{"formula": "MgCd4SeTe4", "sg": "Imm2", "xc": "LDA", "remark": "doubtful: it includes the strain energy of another functional's geometry", "ΔE_f [eV/atom]": -0.49}
{"formula": "In4GaN2Sb3", "sg": "R3m", "xc": "LDA", "remark": "doubtful: it includes the strain energy of another functional's geometry", "ΔE_f [eV/atom]": 0.19}
{"formula": "BAl3P3As", "sg": "P3m1, no. 156", "xc": "SevenNet-l3i5 (machine-learned potential)", "ΔE_f [eV/atom]": -0.33}
{"formula": "BeCd4SeTe4", "sg": "Imm2, no. 44", "xc": "LDA", "remark": "doubtful: it includes the strain energy of another functional's geometry", "ΔE_f [eV/atom]": -0.34}
{"formula": "MgZrF6", "sg": "Fm-3m", "xc": "PBEsol", "ΔE_f [eV/atom]": -3.69}
{"formula": "CaCd3F4Cl4", "sg": "Pm", "xc": "LDA", "remark": "doubtful: it includes the strain energy of another functional's geometry", "ΔE_f [eV/atom]": -2.18}
{"formula": "Cu5NiSn3Sb3", "sg": "R3, no. 146", "xc": "r2SCAN", "ΔE_f [eV/atom]": -0.03}
{"formula": "MgV4InN2", "sg": "P-6m2, no. 187", "xc": "MS-B86bl", "ΔE_f [eV/atom]": -0.51}